Calculated properties

According to r²SCAN, Na$_2$TlBiI$_4$Br$_2$ [P1] has a static dielectric constant ε$_0$ of 12.9.